| compound | theory | vibrational zero-point energy change accompanying adsorption [eV] | net QTAIM charge on the adsorbate [e] | ΔΦ (after minus before adsorption) at one adsorbate per 1.12 nm² [eV] | maximum harmonic vibrational wavenumber of the adsorbate [1/cm] |
|---|---|---|---|---|---|
| cyclo[C(CCH)CHCHCHCHCH] adsorbed on Mo(110) | rev-vdW-DF2 | -0.1 | -1.90 | -0.71 | 3074 |